According to DD-PBE0 on HSE06 geometries, a Ga–Si defect pair (Ga_Al–Si_Al) in α-alumina (charge 0, spin 1/2, about C3 symmetry, nucleus: O with 3 Al at 1.81 to 1.91 Å and 1 Ga at 1.96 Å, 1.96 Å from the atom with the most spin, mean of 3 alike) (remark: this charge is never the stable one) has an isotropic ¹⁷O hyperfine coupling a of -173 MHz, an axial ¹⁷O hyperfine coupling b (A∥ = a + 2b) of -17.8 MHz, a quadrupole coupling eQVzz/h of ¹⁷O of 1.78 MHz and a net spin on the atom (in its Voronoi cell) of 0.113 electrons.

At the DD-PBE0 on HSE06 geometries level, a C–Si defect pair (C_O–Si_Zr) in monoclinic zirconia [P2₁/c] (charge +1, spin 1/2, on the O site with 4 Zr at a mean 2.21 Å, about C1 symmetry, nucleus: O with 3 Zr at 2.07 to 2.14 Å, 2.74 Å from the atom with the most spin) (remark: this charge is never the stable one) shows an isotropic ¹⁷O hyperfine coupling a of -13.8 MHz, an axial ¹⁷O hyperfine coupling b (A∥ = a + 2b) of -3.43 MHz, a quadrupole coupling eQVzz/h of ¹⁷O of -1.07 MHz and a net spin on the atom (in its Voronoi cell) of 0.024 electrons.

According to r2SCAN on HSE06 geometries, a La–Zr defect pair (La_Hf–Zr_Hf) in ferroelectric orthorhombic hafnium oxide (charge 0, spin 1/2, about C1 symmetry, nucleus: O with 3 Hf at 2.11 to 2.24 Å and 1 La at 2.43 Å, 4.66 Å from the atom with the most spin) (remark: a lower, rearranged state exists; the electron may be partly the host's own; in a test radical the isotropic part was over 25% off the all-electron value) has an isotropic ¹⁷O hyperfine coupling a of -5.14 MHz and an axial ¹⁷O hyperfine coupling b (A∥ = a + 2b) of -4.51 MHz.

According to r2SCAN on HSE06 geometries, an Al–W defect pair (Al_Hf–W_Hf) in HfZrO₄ (HZO) [Pc] (polar orthorhombic phase, Hf and Zr in alternate (001) planes, charge 0, spin 1/2, about C1 symmetry, nucleus: O with 1 W at 1.94 Å, 1 Zr at 2.21 Å and 1 Hf at 2.24 Å, 1.94 Å from the atom with the most spin) (remark: in a test radical the isotropic part was over 25% off the all-electron value) has an isotropic ¹⁷O hyperfine coupling a of -5.25 MHz and an axial ¹⁷O hyperfine coupling b (A∥ = a + 2b) of -8.88 MHz.

At the r2SCAN on HSE06 geometries level, Sn on Si's site next to interstitial Cu in α-quartz SiO2 [P3221] (charge +2, spin 1/2, about C1 symmetry, nucleus: O with 1 Si at 1.67 Å, 1 Cu at 1.87 Å and 1 Sn at 2.00 Å, 1.87 Å from the atom with the most spin) (remark: in a test radical the isotropic part was over 25% off the all-electron value) shows an isotropic ¹⁷O hyperfine coupling a of -34.5 MHz and an axial ¹⁷O hyperfine coupling b (A∥ = a + 2b) of -14.2 MHz.

According to HSE06, Al on Mg's site next to Ti on Mg's site in MgO [Fm-3m] (charge 0, spin 3/2, about C2v symmetry, nucleus: O with 1 Al at 1.99 Å and 5 Mg at 2.09 to 2.22 Å, 4.63 Å from the atom with the most spin, mean of 2 alike) has an isotropic ¹⁷O hyperfine coupling a of -2.84 MHz, an axial ¹⁷O hyperfine coupling b (A∥ = a + 2b) of -0.13 MHz, a quadrupole coupling eQVzz/h of ¹⁷O of -1.64 MHz, a field-gradient asymmetry η of 0.25, a net spin on the atom (in its Voronoi cell) of 0.002 electrons and a net s spin on the atom (in its PAW sphere) of 0.001 electrons.

According to HSE06, a F–Fe defect pair (F_O–Fe_Ga) in beta-gallium oxide (charge +1, spin 5/2, on the O site with 3 Ga at a mean 1.91 Å and the Ga site with 6 O at a mean 2.00 Å, about C1 symmetry, nucleus: O with 2 Ga at 1.84 to 1.96 Å and 1 Fe at 1.93 Å, 1.93 Å from the atom with the most spin) has an isotropic ¹⁷O hyperfine coupling a of -13.8 MHz, an axial ¹⁷O hyperfine coupling b (A∥ = a + 2b) of -2.54 MHz, a quadrupole coupling eQVzz/h of ¹⁷O of 4.47 MHz, a field-gradient asymmetry η of 0.67, a net spin on the atom (in its Voronoi cell) of 0.149 electrons and a net s spin on the atom (in its PAW sphere) of 0.009 electrons.